Computed values

FeNi (space group Pm-3m) by DFT-PBEsol → DOS within ~0.2 eV of EF 1.560 states/eV per atom, Fermi-surface average of vF 2.420 10⁵ m/s, spin polarisation of the electronic states near the Fermi level -81.75 %, maximum atom-resolved spin moment 2.689 μ_B, relative energy vs. the R-3m polymorph 69.39 meV atom⁻¹ [experiment: Fe0.5Ni0.5 (alloy, Fm-3m): ordered moment 2.54 μB (single crystal, for Fe, 300 K, disordered, neutron scattering)]